crystal; space group; functional; result
RaV12S16; Cm; DFT (r2SCAN); "minimum V–S interatomic distance 2.38 Å; minimum Ra–S interatomic distance 3.20 Å"
Hf5Co2Bi2; Cmce; DFT (r2SCAN); "minimum Hf–Co interatomic distance 2.61 Å; minimum Hf–Bi interatomic distance 3.09 Å"